| Compound | Symmetry | Case | Method | Distance from the W atom to its nearest neighbour, Ga (charge +3) [Å] | Distance from the W atom to its nearest neighbour, Ga (charge +2) [Å] | Distance from the W atom to its nearest neighbour, Ga (charge +1) [Å] | Distance from the W atom to its nearest neighbour, Ga (charge 0) [Å] |
|---|---|---|---|---|---|---|---|
| CuAu-ordered GaAlAs2 | P-4m2 | interstitial W, an ordered alloy | DD-RSH-CAM | 2.71 | 2.63 | 2.58 | 2.55 |